Simulation summary

ordered Hf0.75Ti0.25O2 in No. 121 by HSE -> magnetic moment 0.0 Bohr magnetons per atom
Nd4Mg7Ge6 in C2/m by r²SCAN -> volumetric mass density 5.06 g/cm3, formation energy ΔE_cp relative to the most competing phases -4 meV/atom, density of states at the Fermi level 0.41 per eV per atom
ordered Cs0.25K0.75(11-21) surface in No. 194 by r²SCAN+rVV10 -> work function 2.1 eV
cesium hexafluorohafnate in No. 164 by HSE -> magnetic moment 0.0 Bohr magnetons per atom
Ag2CdSnTe4 in I-4 by a fit to the RPA's screening (on r²SCAN's bands) -> screening parameter 1.13 Å⁻¹
BiScS3 in No. 161 by r²SCAN+rVV10 -> elastic shear modulus 27 GPa, E-modulus 71 GPa
YAlTeO6 in No. 163 by HSE -> calculated lowest direct bandgap 5.83 eV
CoAg24Sn7 in No. 44 by r²SCAN -> average volume per atom 18 Å^3/atom
NaBiTe2 in No. 141 by r²SCAN -> formation energy per atom -0.6 eV/atom
Li4MgAl in No. 71 by r²SCAN+rVV10 (remark: 37% if the elements aren't told apart) -> percentage of total facet area from the dominant form in the equilibrium morphology 21 %
Y3IrO6 in No. 148 by HSE -> calculated electronic band gap 3.9 eV
CaFe2O4-type BaDy2O4 by the study of doping limits (r²SCAN, against HSE06's band edges) -> n-type Fermi-level pinning position below the conduction band edge 0.09 eV, E_pin(p-type) − E_VBM 0.66 eV
pyrochlore Lu2Pt2O7 by HSE -> average volume per atom 12 Å^3/atom
TlLuTe2 in No. 166 by r²SCAN+rVV10 -> elastic shear modulus 23 GPa, E-modulus 58 GPa
CeMnSi in No. 129 by r²SCAN -> largest local moment 3.60 μ_B, μ_0M 0.00 T, magnitude of the spin polarisation P at the Fermi energy 0.00 %
AuIn32As7P24 in Cmm2 by r²SCAN+rVV10 -> B_0 66 GPa
In3AsSe3 in No. 8, neutral missing Se atom by r²SCAN+rVV10 -> ΔM_tot per vacancy 0.00 μ_B
ordered InAs0.5P0.5 in No. 115, Ga at an interstitial site by r²SCAN+rVV10 (remark: sensitive to the k-mesh, may include the filling of a band) -> binding energy of a single interstitial Ga atom -2.66 eV
La5IrSb2 in Pnma by r²SCAN -> elastic shear modulus 25 GPa, E-modulus 66 GPa
Ba3YRu2O9 in No. 194 by r²SCAN -> largest local moment 1.36 μ_B, μ_0M 0.00 T, lowest energy among non-FM spin configurations, referenced to FM -19 meV per magnetic atom
NdCo2Ga3 in Cmcm by r²SCAN -> elastic shear modulus 57 GPa, E-modulus 146 GPa
Y6Bi17CoO36(11-1) surface in No. 1 by r²SCAN (remark: may be polar) -> surface formation energy 0.5 J m⁻²
lithium triniobate in No. 14, Nb antisite on the Li site by the study of a defect in DD-RSH-CAM (with r²SCAN's lattice and size correction) -> donor level below the CBM (DD-RSH-CAM) 0.90 eV, DD-RSH-CAM energy separation between the deepest defect level and the nearer of the VBM and CBM 1.87 eV
cubic Laves phase ZrCo2 by r²SCAN -> RMS Fermi velocity v_F,rms 2.99 10⁵ m/s, unscreened plasma frequency along a 3.21 eV, plasma frequency for light polarized along b 3.21 eV, plasma frequency for light polarized along c 3.21 eV
BaSr3Ca4Co4(PO4)8 in P1 by r²SCAN+U -> elastic shear modulus 38 GPa, E-modulus 98 GPa
Fe2AlGe in Fm-3m by r²SCAN -> magnetic moment 0.0 Bohr magnetons per atom
V3SiC in Cmcm by r²SCAN -> volumetric mass density 5.59 g/cm3, formation energy ΔE_cp relative to the most competing phases 26 meV/atom, cohesive energy of the solid 5.89 eV/atom, density of states at the Fermi level 0.58 per eV per atom
Ru4Ir3 in No. 176 by r²SCAN -> magnetic moment 0.0 Bohr magnetons per atom
Mg2Pt5Ge(201) surface in No. 55 by BEEF-vdW, on RPBE's structures -> BEEF-vdW oxygen adsorption energy E_ads 0.62 eV, adsorption energy ΔE_ads of CO calculated with the BEEF-vdW functional -1.48 eV, ΔE_O* − ΔE_CO* (BEEF-vdW) 2.10 eV
Ga4O2(BO4)(BO3) in No. 31 by HSE -> calculated electronic band gap 4.9 eV; vs experiment: Ga4O2(BO4)(BO3) (C2/m): band gap = 4.46 eV (powder, sol-gel synthesis)
Zr12(CN)C7PN3 in No. 156, spin-restricted by r²SCAN -> average volume per atom 13 Å^3/atom
CdI2-type hafnium ditelluride by r²SCAN+D4 -> B_0 24 GPa